Relaxed structures from a DFT study of an O vacancy near the interface of SiO2 on the polar faces of Al0.25Ga0.75N

They can include metastable forms and reference structures, such as a clean host or a free molecule. Learned potentials proposed many of the starting structures, and made any amorphous part.

A periodic cell (Al40Ga118H12N150O145Si66), relaxed in HSE06:
531
Lattice="11.0371 11.4701 0 -11.9201 11.4701 0 0.8757 -0.6175 24.9292" pbc="T T T"
N -2.978 7.175 0.488
N -9.174 8.841 0.452
N 2.305 8.831 0.459
N -3.424 18.651 0.492
N -6.855 11.068 0.592
N 4.624 11.064 0.606
N -2.074 4.156 0.697
N 3.297 5.713 0.734
N 0.164 6.442 0.722
N -6.051 7.934 0.693
N 5.424 7.932 0.703
N -2.514 15.629 0.695
N 2.857 17.189 0.727
N -0.276 17.917 0.716
N -5.679 16.363 0.755
N 5.8 16.363 0.752
N -1.107 1.134 0.943
N 1.035 3.392 0.863
N -0.719 9.563 0.852
N -3.694 10.324 0.857
N 7.784 10.321 0.859
N -10.034 11.888 0.873
N 1.443 11.882 0.878
N -1.546 12.606 0.941
N -4.693 13.376 0.878
N 6.783 13.374 0.882
N 0.596 14.862 0.859
N -1.162 21.035 0.853
N -7.784 14.163 0.961
N 3.695 14.164 0.964
Ga -1.181 7.712 1.24
Ga -7.38 9.303 1.218
Ga 4.094 9.298 1.228
Ga -1.624 19.184 1.238
Ga -3.448 5.409 1.255
Ga 1.924 7.03 1.28
Ga -4.253 8.511 1.307
Ga 7.221 8.511 1.315
Al -10.422 10.067 1.283
Al 1.059 10.06 1.287
Ga -8.172 12.318 1.324
Ga 3.305 12.318 1.327
Ga -0.762 16.169 1.346
Ga -3.889 16.879 1.255
Ga 1.484 18.506 1.272
Ga -2.467 2.393 1.418
Ga 2.79 3.97 1.436
Ga -0.323 4.697 1.352
Al 5.021 6.172 1.386
Al -1.988 10.855 1.442
Al 9.488 10.855 1.444
Ga -5.127 11.556 1.357
Ga 6.352 11.554 1.365
Ga -2.906 13.865 1.415
Ga 2.35 15.444 1.432
Al 4.581 17.645 1.38
Al 0.594 1.654 1.466
Al 0.155 13.123 1.466
Ga -6.01 14.641 1.508
Ga 5.469 14.642 1.51
N -3.442 5.452 3.245
N -1.202 7.721 3.219
N -7.369 9.229 3.221
N 4.108 9.227 3.229
N 1.106 9.982 3.206
N -3.883 16.922 3.245
N -1.644 19.192 3.216
N 0.664 21.454 3.202
N 0.628 1.644 3.328
N -0.308 4.691 3.296
N 5.008 6.219 3.286
N 1.974 7.013 3.265
N -4.315 8.485 3.257
N 7.161 8.485 3.263
N -2.031 10.795 3.314
N 9.445 10.795 3.316
N -5.144 11.559 3.306
N 6.334 11.559 3.313
N -8.191 12.326 3.293
N 3.287 12.325 3.297
N 0.189 13.114 3.328
N -0.748 16.162 3.29
N 4.567 17.691 3.28
N 1.534 18.485 3.259
N 2.81 3.998 3.369
N -2.943 13.877 3.356
N 8.533 13.877 3.36
N -6.009 14.677 3.419
N 5.47 14.677 3.421
N 2.369 15.47 3.366
Ga -2.087 4.212 3.93
Al 3.264 5.75 3.915
Ga 0.166 6.483 3.881
Ga -2.963 7.223 3.896
Al -6.052 7.99 3.864
Al 5.425 7.989 3.871
Al 2.386 8.759 3.889
Ga -0.693 9.501 3.865
Ga -3.816 10.274 3.915
Ga 7.661 10.274 3.92
Ga -6.902 11.02 3.92
Ga 4.575 11.02 3.926
Ga -9.968 11.798 3.878
Ga 1.511 11.796 3.881
Ga -1.593 12.594 3.931
Ga 9.884 12.594 3.932
Ga 0.591 14.908 3.948
Ga -2.526 15.682 3.926
Al -5.598 16.447 3.924
Al 5.881 16.448 3.923
Al 2.823 17.222 3.91
Ga -0.274 17.953 3.875
Ga -3.405 18.693 3.896
Al 1.946 20.231 3.882
Ga -1.135 20.971 3.862
Ga 1.031 3.437 3.951
Ga -4.708 13.343 3.971
Ga 6.769 13.344 3.975
Ga -7.796 14.126 3.951
Ga 3.682 14.127 3.952
N 3.234 5.756 5.817
N -2.953 7.247 5.849
N -6.06 8.027 5.776
N 5.416 8.026 5.782
N 2.406 8.738 5.816
N -0.7 9.512 5.813
N -9.98 11.81 5.823
N 1.499 11.808 5.827
N -5.593 16.444 5.818
N 5.886 16.444 5.818
N 2.794 17.226 5.812
N -0.253 17.922 5.849
N -3.395 18.717 5.848
N 1.966 20.209 5.809
N -1.143 20.982 5.809
N 0.996 3.444 5.88
N -2.036 4.215 5.876
N 0.188 6.452 5.855
N -3.852 10.308 5.873
N 7.624 10.308 5.877
N -6.878 11.008 5.885
N 4.599 11.007 5.891
N -1.598 12.581 5.866
N 9.879 12.582 5.866
N -4.726 13.308 5.905
N 6.75 13.308 5.909
N -7.805 14.119 5.889
N 3.674 14.118 5.891
N 0.556 14.913 5.879
N -2.476 15.685 5.872
Al 1.93 6.983 6.426
Al -7.333 9.254 6.446
Ga -2.044 10.779 6.448
Ga 9.433 10.78 6.446
Al 1.489 18.452 6.418
Ga 0.616 21.502 6.45
Ga 0.618 1.621 6.469
Ga 2.782 3.959 6.455
Al -0.294 4.697 6.454
Ga -3.398 5.465 6.517
Ga 5.013 6.247 6.501
Ga -1.173 7.744 6.462
Ga -4.301 8.508 6.495
Ga 7.176 8.506 6.497
Al 4.144 9.252 6.454
Ga 1.058 10.03 6.458
Al -5.152 11.556 6.482
Al 6.324 11.556 6.486
Ga -8.219 12.31 6.477
Ga 3.258 12.309 6.482
Ga 0.178 13.091 6.471
Ga -2.935 13.867 6.454
Ga 8.541 13.867 6.456
Ga -6.021 14.657 6.486
Ga 5.456 14.658 6.488
Ga 2.341 15.429 6.455
Al -0.734 16.166 6.45
Ga -3.838 16.934 6.513
Ga 4.572 17.719 6.498
Ga -1.615 19.214 6.455
N -0.294 4.666 8.338
N 1.933 6.962 8.331
N -0.734 16.134 8.334
N 1.491 18.43 8.321
N 0.65 1.575 8.412
N 2.811 3.918 8.39
N -1.2 7.77 8.409
N -7.297 9.229 8.36
N 4.179 9.228 8.37
N 1.069 10.09 8.423
N -2.037 10.763 8.385
N 9.439 10.764 8.382
N -5.157 11.575 8.378
N 6.317 11.574 8.383
N -8.247 12.352 8.432
N 3.231 12.351 8.438
N 0.211 13.044 8.415
N -2.94 13.852 8.373
N 8.536 13.853 8.374
N -6.053 14.695 8.438
N 5.425 14.697 8.442
N 2.371 15.387 8.389
N -1.642 19.239 8.401
N 0.626 21.562 8.414
N -3.442 5.443 8.469
N 5.063 6.244 8.495
N -4.343 8.48 8.46
N 7.133 8.479 8.462
N -3.881 16.912 8.464
N 4.622 17.716 8.492
Ga 0.12 6.461 8.938
Ga 2.383 8.76 8.926
Al -7.802 14.145 8.934
Al 3.676 14.144 8.938
Ga -0.323 17.931 8.929
Ga 1.943 20.23 8.905
Ga 1.033 3.387 9.031
Ga -2.062 4.163 9.014
Ga 3.279 5.682 9.029
Ga -3.818 10.28 8.999
Ga 7.658 10.279 8.998
Ga -6.914 11.038 9.019
Ga 4.56 11.035 9.028
Al -9.964 11.836 9.038
Al 1.514 11.834 9.049
Ga -1.609 12.569 8.967
Ga 9.868 12.569 8.965
Ga -4.71 13.377 9.017
Ga 6.766 13.377 9.019
Ga 0.593 14.857 9.032
Ga -2.502 15.632 9.012
Ga 2.838 17.152 9.024
Ga -2.964 7.239 9.103
Al -6.053 8.006 9.146
Ga -0.697 9.535 9.079
Al -5.596 16.418 9.128
Al 5.879 16.421 9.133
Ga -3.405 18.707 9.098
Ga -1.142 21.005 9.068
Al 5.423 8.003 9.152
N -7.832 14.191 10.77
N 3.645 14.19 10.774
N 1.919 20.156 10.84
N -2.046 4.101 10.925
N 0.158 6.484 10.861
N 2.36 8.686 10.865
N -3.783 10.288 10.918
N 7.693 10.287 10.915
N -1.62 12.582 10.87
N 9.856 12.582 10.867
N -2.483 15.57 10.922
N -0.285 17.955 10.852
N 0.99 3.303 10.976
N 3.206 5.717 11.014
N -2.944 7.241 11.044
N -6.947 11.018 11.01
N 4.525 11.012 11.023
N 1.548 11.85 11.001
N -9.931 11.852 10.989
N -4.664 13.379 10.965
N 6.811 13.379 10.968
N 0.551 14.774 10.977
N 2.763 17.191 11.008
N -3.384 18.708 11.038
N -6.134 8.076 11.138
N 5.342 8.07 11.148
N -0.648 9.576 11.079
N -5.598 16.394 11.083
N 5.872 16.398 11.095
N -1.093 21.046 11.066
Al 1.879 6.948 11.176
Al 1.435 18.421 11.158
Al 0.545 1.532 11.546
Ga -0.281 4.668 11.515
Ga -2.044 10.828 11.533
Ga 9.432 10.827 11.528
Ga -5.125 11.58 11.517
Ga 6.35 11.577 11.516
Ga -8.122 12.463 11.474
Ga 3.355 12.464 11.487
Al -2.897 13.834 11.542
Al 8.58 13.834 11.542
Ga -0.72 16.14 11.513
Ga 2.747 3.884 11.641
Al -7.537 9.328 11.648
Ga -10.304 10.043 11.555
Ga 1.176 10.045 11.599
Al 0.106 13.004 11.55
Ga -6.097 14.548 11.569
Ga 5.378 14.548 11.572
Ga 2.307 15.359 11.642
Ga -3.319 5.404 11.656
Ga -1.146 7.734 11.735
Ga -4.26 8.541 11.684
Ga 7.219 8.535 11.678
Al 3.938 9.323 11.67
Ga -3.756 16.872 11.654
Ga -1.587 19.204 11.727
Ga 4.981 6.201 11.791
Ga 4.531 17.686 11.794
O -6.836 13.473 13.027
O 4.636 13.465 13.031
O -8.794 9.707 13.102
O 0.226 0.93 13.157
H 2.791 3.765 13.164
O 2.624 9.717 13.152
O -0.213 12.406 13.163
O -2.605 13.6 13.233
O 8.872 13.596 13.232
H 2.363 15.252 13.166
O -0.534 16.622 13.246
H -1.378 19.32 13.246
O -0.101 5.143 13.251
H -0.939 7.843 13.254
O -4.983 11.401 13.287
O 6.483 11.386 13.284
O -2.789 5.251 13.373
O 7.524 8.909 13.445
O -3.22 16.727 13.369
O -3.959 8.921 13.453
O 5.021 5.965 13.612
O 4.535 17.533 13.623
O -2.401 11.04 13.735
O 9.071 11.036 13.724
Si -1.625 12.548 13.945
Si 9.851 12.542 13.94
Si -3.985 10.412 14.041
Si 7.489 10.4 14.03
Si -1.401 5.231 14.181
Si -1.833 16.71 14.178
O 3.35 7.662 14.533
Si 4.764 13.737 14.642
Si -6.707 13.755 14.635
Si 2.99 9.215 14.717
Si -8.475 9.278 14.687
O 2.842 19.171 14.679
O -5.534 14.893 14.777
O 5.941 14.871 14.789
Si 4.172 6.317 14.933
O 4.343 10.043 14.95
O -7.1 10.068 14.91
Si 3.705 17.824 14.971
O -8.181 14.186 15.145
O -1.315 3.993 15.211
O 2.998 5.223 15.216
O -1.393 6.539 15.173
O 3.294 14.18 15.15
O -1.746 15.472 15.207
O 2.563 16.692 15.23
O -1.825 18.018 15.169
O -0.844 1.451 15.471
O 6.902 10.456 15.548
O -6.298 12.5 15.55
O -1.284 12.929 15.475
O -4.569 10.479 15.563
O 5.164 12.473 15.551
O 1.16 3.226 15.665
O 0.723 14.699 15.676
Si 2.689 3.747 15.806
O -9.605 9.558 15.81
Si -6.113 10.932 15.85
Si 2.253 15.216 15.818
O -3.725 5.562 15.902
O 1.934 9.307 15.947
Si 5.362 10.907 15.856
O -4.166 17.058 15.893
Si -0.403 2.942 15.992
Si -0.842 14.421 15.995
Si -4.791 15.544 16.068
Si 6.685 15.519 16.082
O -6.423 6.547 16.34
Si -2.538 6.643 16.29
O 5.049 6.55 16.317
Si -2.969 18.132 16.285
O -2.857 8.235 16.54
O 8.643 8.257 16.524
O -1.005 21.13 16.649
O -0.493 9.436 16.74
O -3.768 14.485 16.728
O 7.708 14.46 16.744
O -5.98 15.728 17.157
O 5.498 15.713 17.17
Si 0.523 20.873 17.159
Si 1.02 9.15 17.323
O -6.622 10.603 17.34
O 2.963 3.809 17.375
Si -1.987 9.324 17.383
Si 9.471 9.388 17.353
O 4.915 10.574 17.363
O 2.531 15.268 17.386
O -0.838 3.047 17.559
O -2.796 10.716 17.621
O 8.598 10.729 17.632
O -1.283 14.529 17.561
Si 5.592 5.754 17.662
O -2.002 6.16 17.741
Si 5.156 17.211 17.675
O -2.453 17.639 17.738
O 0.636 19.418 17.912
Si -2.387 2.953 18.073
Si -2.836 14.434 18.062
O -10.048 10.548 18.228
O 1.462 10.396 18.309
O -4.549 6.256 18.497
O 6.921 6.268 18.491
Si 3.091 4.663 18.717
O 4.387 5.642 18.72
Si 2.684 16.08 18.75
O 3.956 17.089 18.739
O 1.813 5.667 18.828
O -3.024 13.046 18.84
O -2.038 20.383 18.849
Si -3.037 5.76 18.925
O -1.646 8.87 18.902
Si 4.944 11.036 18.908
Si -6.548 11.051 18.89
Si -3.424 11.497 18.927
O 8.475 13.047 18.875
Si -3.487 17.239 18.919
Si 8.037 11.507 18.962
O 1.391 17.026 18.971
O -2.876 4.15 19.064
Si 1.34 7.204 19.138
O -5 11.387 19.112
O -7.405 12.42 19.11
O 4.052 12.382 19.094
O -3.327 15.627 19.06
O 6.465 11.435 19.183
Si 0.947 18.55 19.272
O 3.314 3.479 19.796
O -7.038 9.778 19.788
O 4.461 9.767 19.809
Si -10.236 11.108 19.752
Si 1.251 11.061 19.788
O 2.919 14.894 19.809
O 2.591 7.9 19.907
O 1.658 12.619 19.927
O 2.114 1.182 19.951
O 2.178 19.299 20
Si 3.132 13.317 20.063
Si -8.342 13.371 20.06
O 0.098 6.963 20.207
Si -1.54 9.838 20.208
Si 9.96 9.844 20.182
O -0.286 10.843 20.194
O 11.189 10.881 20.171
O -2.558 6.48 20.282
O -2.821 10.799 20.261
O 8.659 10.777 20.269
O -3.004 17.961 20.276
O -0.334 18.372 20.271
Si -8.209 9.126 20.709
Si 3.272 9.128 20.71
O -9.348 10.267 20.804
O 2.162 10.292 20.874
Si -1.283 7.14 21.037
Si -1.73 18.599 21.05
O -1.871 20.191 21.319
O -1.456 8.723 21.351
O 3.886 13.347 21.488
O -7.578 13.406 21.482
O -6.133 11.245 22.093
O 5.343 11.219 22.114
O 3.631 8.608 22.211
O -7.837 8.673 22.231
O -1.37 6.471 22.548
Si 4.797 12.638 22.595
Si -6.684 12.661 22.584
O -1.828 17.94 22.559
O 5.365 4.22 23.234
O 6.134 8.645 23.189
O -5.331 8.651 23.177
O 4.923 15.687 23.23
O 0.001 4.289 23.3
O 1.561 7.311 23.269
O -0.439 15.768 23.299
O 1.132 18.789 23.255
O -1.271 1.925 23.394
O -2.692 4.113 23.4
O 2.765 4.704 23.361
O -4.072 6.266 23.397
O 7.398 6.265 23.408
O -5.491 13.431 23.37
O -1.7 13.399 23.39
O 5.989 13.426 23.365
O -3.133 15.581 23.399
O 2.327 16.183 23.353
O 1.544 0.877 23.521
Ga -5.457 10.393 23.524
Ga 6.023 10.384 23.548
O 1.111 12.332 23.517
O 4.674 6.622 23.569
O -2.744 8.331 23.589
O 8.728 8.336 23.577
Si 2.72 8.364 23.552
O 10.338 10.349 23.645
O -1.139 10.351 23.646
O -3.709 10.909 23.584
O 7.767 10.911 23.594
O 4.243 18.097 23.555
Si 2.274 19.857 23.552
Ga 1.202 5.57 23.697
Si -2.511 6.745 23.672
O -9.451 9.871 23.684
O 2.057 9.859 23.684
O 3.687 12.147 23.746
O -7.802 12.154 23.723
Ga -4.897 15.199 23.732
Ga 6.581 15.195 23.729
Ga 0.765 17.049 23.69
Si -2.964 18.221 23.681
Si -1.265 3.467 23.81
Si -5.318 7.246 23.846
Si -1.703 14.941 23.807
Ga -0.199 0.594 23.892
Si 4.212 5.084 23.863
Si 6.151 7.241 23.858
Ga -0.635 12.065 23.891
Si 3.774 16.56 23.854
Si -2.61 9.856 24.018
Si 8.866 9.857 24.02
Si -9.196 11.424 24.044
Si 2.29 11.413 24.048
H 1.938 2.757 24.769
H 0.103 9.042 24.762
H -3.853 12.729 24.784
H 7.625 12.724 24.788
H 1.501 14.224 24.765
H -0.342 20.518 24.763
H -6.814 13.579 24.878
H 4.664 13.578 24.88
